Simulation summary

zinc gallium selenide (Zn3Ga2Se6) in C2 was studied in HSE06, where its volume equals 24 Å³ per atom. BaSiO3 in R-3m was studied in HSE06, where its calculated least direct gap equals 5.69 eV, its density equals 6.03 g/cm³ and its energy above competing phases equals 284 meV/atom. Experiment gives BaSiO3 (P212121) a density of 4.4 g/cm³ (given as specific gravity).